Simulation summary

| formula | symmetry | system | theory | mean isomer shift δ with respect to CaSnO3 or SnO2 [mm/s] |
|---|---|---|---|---|
| AgSn2Se4 | I-4 | 119Sn Mössbauer spectrum | r2SCAN+rVV10 | 2.32 |
| Nb12RuSn3 | Pmmm, #47 | recoil-free γ-ray resonance absorption by tin-119 | r²SCAN | 1.42 |
| tin difluoride | P-3m1, #164 | recoil-free γ-ray resonance absorption by tin-119 | r2SCAN+rVV10 | 3.78 |
| RhCu2Sn4 | R-3m, #166 | recoil-free γ-ray resonance absorption by tin-119 | r²SCAN | 2.10 |